* bare a-HfO2, surface Hf atom (bonded to 5 O, and to O of the adsorbate; 1.9 Å below the adsorbate-free surface's top heavy atom) beside reacted H2O (split into OH (on Hf) and H (on O)), coverage = 0.84/nm2: r2SCAN on r2SCAN+rVV10 geometries (remark: one small patch, and a learned potential made the glass; other products may be lower) initial-state Bader charge of Hf (no core hole) 2.61 e, Bader charge on Hf in the core-hole state, including the charge of the hole 2.76 e
* NbAl3 (space group I4/mmm), Hf on Nb's site: r2SCAN QTAIM atomic charge q(Hf) 0.47 e, Hf magnetic moment 0 μB, relaxation volume 4.8 Å³, shortest Hf-Al interatomic distance 2.74 Å
* Ni2Al3 (space group No. 164), vacancy-assisted Hf migration, starting from Hf_Ni + V_Ni, lowest-energy pair with Hf moved to the Al site: r2SCAN Bader charge on Hf at the saddle point 1.01 e, local magnetic moment on Hf in the transition state 0 μB, V_rel (saddle point) 15.9 Å³, nearest hafnium-nickel distance at the transition state 2.61 Å, nearest hafnium-aluminum distance at the transition state 2.62 Å
* quartz-type GeO2, Hf atom occupying a Ge lattice site paired with a F atom occupying an O lattice site, charge +1, atom: Hf with 5 O at 1.89 to 2.43 Å, part of the defect: r2SCAN ground-state partial charge on hafnium from Bader analysis 2.60 e
* hydroxylated monoclinic ZrO2 (-111) facet with 4.5 μ-OH groups per nm², Hf atom (bonded to 4 I, and to 2 O of the surface) of intact adsorbed HfI4, coverage = 0.75/nm2: r2SCAN on r2SCAN+rVV10 geometries (remark: a bond of the surface opens) initial-state Bader charge of Hf (no core hole) 2.27 e, Bader charge on Hf in the core-hole state, including the charge of the hole 2.12 e, adsorbate Bader electron gain in the core-hole state (overstates charge transfer) 0.33
* WN (space group Pm-3m), interstitial Hf: r2SCAN QTAIM atomic charge q(Hf) 2.10 e, Hf magnetic moment 0 μB, relaxation volume 11.9 Å³, shortest Hf-N interatomic distance 2.14 Å
* rhombohedral LaAlO3 (space group R-3c), Hf on Al's site next to interstitial H, charge 0, atom: Hf with 1 H at 1.88 Å and 6 O at 2.02 to 2.10 Å, part of the defect: r2SCAN ground-state partial charge on hafnium from Bader analysis 2.48 e
* ZrC (space group No. 225), vacancy-assisted Hf migration, substitutional on the Zr site, paired with V_Zr: r2SCAN Bader charge on Hf at the saddle point 1.46 e, local magnetic moment on Hf in the transition state 0 μB, V_rel (saddle point) 4.1 Å³, nearest hafnium-carbon distance at the transition state 1.96 Å
* single Hf atom on freestanding GaSe monolayer with one Se vacancy in the top Se layer, adatom binding site reached from the lower side: r2SCAN+rVV10 electrons lost by Hf according to Bader charge analysis 1.21 e, Hirshfeld magnetic moment of Hf 1.57 μB, total magnetic moment 2 μB, nearest-neighbour Hf–Se distance 2.50 Å
* MoSi2 (space group No. 139), Hf atom occupying a Mo lattice site: r2SCAN QTAIM atomic charge q(Hf) 1.19 e, Hf magnetic moment 0 μB, relaxation volume 6.7 Å³, shortest Hf-Si interatomic distance 2.63 Å, shortest Hf-Mo interatomic distance 3.22 Å
* HfZrO4 (space group No. 7), Pt atom occupying a Hf lattice site, polar orthorhombic phase, Hf and Zr in alternate (001) planes, charge -4, atom: Hf with 7 O at 2.10 to 2.38 Å and 1 Pt at 2.61 Å, 2.6 Å from the defect: r2SCAN ground-state partial charge on hafnium from Bader analysis 2.55 e, defect-induced change in the Bader charge on hafnium -0.11 e
* one Hf atom on free-standing monolayer 1T-HfS2 with two S vacancies, one in each face and as close as they can be, where it lands: r2SCAN+rVV10 electrons lost by Hf according to Bader charge analysis 1.20 e, Hirshfeld magnetic moment of Hf 0.05 μB, total magnetic moment 2 μB, nearest-neighbour Hf–S distance 2.39 Å, shortest Hf–Hf interatomic distance 3.02 Å